[r2SCAN+rVV10] amorphous Ge15As10Te46Se29 (remark: a learned potential made the glass): mass density = 4.99 g cm⁻³
[r2SCAN+rVV10] a-Se0.85Sn0.15 (remark: a learned potential made the glass): mass density = 4.49 g cm⁻³